Within HSE06, as a correction to r²SCAN+rVV10, the (110) surface of orthorhombic FeSi2 is found to have an IP_HSE06 of 5.10 eV and an EA (HSE06) of 3.48 eV. Measurements on FeSi2 (β, Cmce) find an ionisation energy of 4.71 eV (n-type film, epitaxial on Si(111), photoelectron threshold). Within r²SCAN+rVV10, SiTe (space group Cmc21, no. 36) is found to have an energy barrier for interlayer sliding of 6.27 meV Å⁻² and an interlayer slip barrier (harder-to-shear interface if there are two) of 6.27 meV Å⁻².